compound	space group	case	method	strain energy [meV/atom]	uniaxial stress (tension positive) [GPa]
InVO4	Cmcm	+0.8% uniaxial strain along [100]	PET-OMat-S+D3(BJ) (machine-learned potential)	0.377	1.194
GaAl3N4 (gallium aluminum nitride)	R-3m	under uniaxial strain of +1.5% in the [1-100] direction	GGA-PBEsol	2.841	7.105